Simulation summary

Crystal, Space group, System, Method, Remark, Total energy per atom referenced to zero strain [meV per atom], "σ (uniaxial, tension positive) [GPa]"
Co4Ga3Ge, P4/mmm, +0.5% uniaxial strain along [110], HSE, doubtful, 0.179, 0.924
In3AlAs2Sb2, P3m1, +1% uniaxial strain along [0001], GAM, -, 0.744, 0.763